DFT results

Formula	System	Functional	Remark	Result
the intermediate in the aqueous cleavage of the Ga-O bond of Ga(OH)2(H2O)-OGa(OH)2(H2O) (a cluster model of Ga2O3) by HBr	3 further explicit waters, etchant at 1 mol/L, its parts already together, a path on which the metal first binds the new group; at this point: with the bond whole and a new group other than water on the metal	B3LYP-D4/C-PCM	-	Ga–O(leaving group) distance 1.903 angstrom; length of the new Ga-Br bond 2.372 angstrom; angle θ between the newly formed bond and the bond to the leaving group (LG) 106 deg
V_O defect in amorphous Ga-Zn oxide, Ga/Zn = 1/1	mean value for oxygen sites that each bond to 4 zinc atoms	DFT (r2SCAN)	a learned potential made the glass; not checked against measurements	energy relative to the mean O site, charge state +2 -0.42 eV